Simulation summary

Formula  Symmetry  Theory  Remark  Formation energy [eV per atom]
ordered Si<sub>1.5</sub>Ge<sub>0.5</sub>C  C222  LDA  doubtful: it includes the strain energy of another functional's geometry  0.22